First-principles data

Within r²SCAN ΔSCF, a Ga atom (with a share of the trapped electrons; neighbours O at 1.84, 1.87 and 1.90 Å; nearest metal In at 2.61 Å; 1.88 Å from the defect) at an O vacancy (charge 0; the missing O was bonded to 2 In and 1 Ga; nearest metals In at 1.5 Å, Ga at 1.9 Å, Zn at 3.0 Å, In at 3.1 Å and Ga at 3.4 Å) in amorphous InGaZnO<sub>4</sub> with a low mass density of 4.75 g cm⁻³ (remark: not checked against measurements; a learned potential made the glass; includes a lasting rearrangement of the glass) is found to have a ΔE<sub>B</sub>(Ga 2p) with respect to the pristine-film Ga average of -0.52 eV.